{"formula": "V_N defect in the interface region of Al2SiO5 on GaN(0001)", "case": "1.5 Å deep in GaN, interface 1, Ga-face (0001) GaN/Al2SiO5", "xc": "HSE", "remark": "one site in one model; the defect moves or rebonds away from this site; this method missed its lab check", "Et − Ev (+1/-1), GaN [eV]": 3.10}